First-principles data

compound & method & remark & static relative permittivity ε$_{r}$ \\
\hline
non-crystalline tin gallium tungsten zinc oxide (Sn$_{0.63}$Ga$_{0.14}$W$_{0.14}$Zn$_{0.09}$O$_{1.98}$) & r2SCAN & a learned potential made the glass & 12.9 \\
non-crystalline lanthanum hafnium zirconium scandium oxide (La$_{0.49}$Hf$_{0.23}$Zr$_{0.16}$Sc$_{0.12}$O$_{1.695}$) & r2SCAN & a learned potential made the glass & 22.4 \\